Computed values

r²SCAN run on tetragonal PdHf2Te2 [I4/mmm] finished: cell volume per atom = 24.1 Å3/atom